Relaxed structures from a DFT study of N on P's site next to a vacancy of In in InP (F-43m)

They can include metastable forms, forms that only their symmetry keeps from distorting, and reference structures, such as a clean host or a free molecule. Many lattices were held, and may come from another functional. Learned potentials proposed many of the starting structures, and made any amorphous part.

A supercell with the defect (107 In, 1 N and 107 P atoms, charge -2, net moment 1 μB), relaxed in HSE06:
215
Lattice="0 0 17.7201 0 17.7203 0 -17.7203 0 0" pbc="T T T"
In -8.869 2.939 0.007
In -2.95 2.932 0.001
In -17.718 5.896 0.006
In -11.827 5.897 0.007
In -5.908 5.898 -0.001
In -14.77 8.875 0.002
In -8.869 8.859 -0.002
In -11.835 11.816 0
In -8.87 14.769 0.005
In -5.89 17.716 0.003
In -14.797 2.877 0.068
In -17.635 11.906 0.072
In -14.889 14.677 0.121
In -2.858 14.853 0.073
In -0.091 17.599 0.121
In -11.89 17.69 0.067
P -1.458 10.332 1.438
P -4.434 13.31 1.438
P -16.253 1.375 1.544
P -10.354 1.466 1.482
P -4.419 1.465 1.488
P -13.301 4.413 1.482
P -7.386 4.421 1.48
P -1.471 4.414 1.481
P -16.245 7.384 1.477
P -10.345 7.381 1.48
P -4.43 7.375 1.474
P -13.301 10.347 1.487
P -7.391 10.337 1.474
P -10.353 13.296 1.48
P -13.393 16.234 1.545
P -7.382 16.242 1.477
P -16.456 13.443 1.678
P -1.318 16.03 1.68
In -14.845 11.907 2.849
In -2.856 17.641 2.847
In -5.912 8.855 2.949
In -2.973 11.794 2.873
In -17.717 2.91 2.956
In -11.835 2.932 2.971
In -5.895 2.943 2.952
In -14.775 5.899 2.956
In -8.864 5.903 2.952
In -2.949 5.892 2.951
In -11.824 8.872 2.951
In -0.004 8.872 2.952
In -8.875 11.818 2.95
In -11.857 14.77 2.956
In -5.894 14.763 2.952
In -8.868 17.713 2.955
In -14.936 17.553 3.185
P -1.415 1.381 4.423
P -13.309 1.459 4.426
P -7.388 1.478 4.427
P -16.24 4.414 4.432
P -10.341 4.427 4.429
P -4.402 4.399 4.44
P -13.289 7.379 4.427
P -7.387 7.38 4.435
P -1.474 7.377 4.426
P -16.216 10.342 4.399
P -4.43 10.337 4.418
P -10.368 10.366 4.439
P -7.39 13.294 4.425
P -13.387 13.353 4.422
P -10.354 16.247 4.431
P -4.425 16.273 4.397
P -1.572 13.194 4.48
N -16.005 16.484 4.668
In -14.914 15.016 5.726
In -17.471 17.575 5.727
In -11.831 0.016 5.917
In -14.751 2.938 5.918
In -2.887 2.884 5.878
In -8.857 2.956 5.906
In -17.713 5.896 5.899
In -11.811 5.91 5.906
In -5.889 5.896 5.899
In -14.771 8.867 5.892
In -8.871 8.879 5.898
In -2.943 8.865 5.895
In -17.666 11.816 5.89
In -5.901 11.825 5.894
In -11.883 11.881 5.877
In -8.871 14.775 5.899
In -2.949 14.826 5.887
In -5.9 17.717 5.892
P -16.22 13.376 7.3
P -1.39 16.269 7.3
P -16.245 1.466 7.37
P -10.328 1.484 7.391
P -4.416 1.469 7.372
P -13.283 4.439 7.391
P -7.374 4.431 7.384
P -1.472 4.417 7.375
P -16.241 7.384 7.379
P -10.335 7.394 7.383
P -4.423 7.387 7.378
P -7.38 10.345 7.377
P -1.464 10.347 7.37
P -13.298 10.352 7.372
P -10.351 13.296 7.375
P -4.417 13.305 7.367
P -13.302 16.243 7.369
P -7.383 16.246 7.379
In -14.756 0.011 8.841
In -17.702 2.939 8.844
In -2.945 5.899 8.849
In -8.867 11.822 8.849
In -2.944 11.823 8.846
In -14.779 11.874 8.803
In -11.829 14.787 8.842
In -0.001 14.766 8.828
In -2.892 17.709 8.803
In -8.858 0 8.863
In -5.892 2.946 8.854
In -11.812 2.955 8.865
In -14.767 5.909 8.863
In -8.858 5.91 8.857
In -17.715 8.865 8.856
In -11.82 8.875 8.853
In -5.904 8.864 8.853
In -5.901 14.772 8.855
P -13.287 1.48 10.347
P -7.375 1.477 10.339
P -1.467 1.472 10.328
P -16.241 4.426 10.339
P -10.332 4.435 10.343
P -4.422 4.428 10.336
P -13.289 7.392 10.338
P -7.38 7.387 10.334
P -1.471 7.38 10.333
P -10.338 10.345 10.335
P -4.425 10.342 10.326
P -16.233 10.366 10.308
P -13.295 13.301 10.328
P -7.385 13.295 10.332
P -1.471 13.296 10.328
P -16.242 16.245 10.321
P -10.341 16.245 10.339
P -4.4 16.254 10.308
In -14.771 2.946 11.824
In -8.86 2.948 11.818
In -2.944 2.943 11.809
In -17.717 5.902 11.818
In -11.819 5.907 11.818
In -5.904 5.904 11.811
In -14.773 8.875 11.807
In -8.863 8.862 11.81
In -2.949 8.863 11.809
In -17.715 11.819 11.811
In -11.824 11.823 11.808
In -5.904 11.818 11.809
In -14.777 14.771 11.812
In -8.865 14.771 11.818
In -2.947 14.772 11.812
In -17.716 17.71 11.813
In -11.821 17.716 11.824
In -5.892 17.715 11.808
P -16.243 1.464 13.301
P -10.34 1.475 13.3
P -4.422 1.471 13.292
P -13.292 4.426 13.3
P -7.382 4.428 13.292
P -1.466 4.413 13.297
P -16.24 7.384 13.294
P -10.338 7.385 13.291
P -4.427 7.381 13.285
P -13.295 10.344 13.291
P -7.385 10.34 13.284
P -1.477 10.34 13.287
P -16.247 13.293 13.296
P -10.353 13.3 13.296
P -4.427 13.29 13.287
P -13.303 16.244 13.301
P -7.383 16.247 13.294
P -1.473 16.239 13.297
In -11.829 2.938 14.788
In -5.906 2.944 14.768
In -0.002 2.923 14.797
In -14.777 5.89 14.785
In -8.865 5.902 14.769
In -2.95 5.896 14.763
In -17.717 8.869 14.774
In -11.823 8.86 14.768
In -5.908 8.859 14.763
In -14.771 11.82 14.786
In -8.87 11.816 14.763
In -2.938 11.829 14.784
In -11.845 14.764 14.797
In -5.897 14.771 14.774
In -0.003 14.763 14.8
In -14.8 17.687 14.809
In -8.877 17.71 14.786
In -2.947 17.716 14.787
P -7.386 1.469 16.249
P -10.341 4.425 16.249
P -4.428 4.422 16.243
P -13.297 7.38 16.248
P -7.386 7.38 16.242
P -1.473 7.372 16.237
P -10.345 10.339 16.242
P -4.433 10.333 16.236
P -7.394 13.294 16.237
P -1.459 1.44 16.28
P -13.307 1.46 16.262
P -16.235 4.394 16.275
P -16.257 10.348 16.255
P -13.328 13.307 16.28
P -1.479 13.287 16.269
P -16.261 16.226 16.292
P -4.417 16.229 16.256
P -10.373 16.251 16.275
In -2.947 8.856 17.713
In -5.909 11.82 17.714
